ZnInGaO4 (R3m, No. 160), Ag_{i}; HSE (remark: a lower state may be missing; less sure for a partly filled d or f shell; the host's gap may be too narrow; this method missed its lab check); transition level ε(2+/+) measured from the VBM: 0.63 eV; transition level ε(2+/+) measured down from the CBM: 2.41 eV